DFT results

[rev-vdW-DF2//r2SCAN+rVV10] SiMe3(NMe2) adsorbed on dried amorphous SiO2, with strained, exposed Si and 1.4 free OH per nm², adsorbed without dissociation, 0.69/nm² (remark: the same calculation in r2SCAN+rVV10 missed its lab check; one small patch, and a learned potential made the glass; the surface is metastable, as it has a lower form): adsorption energy (negative if bound) = -1.71 eV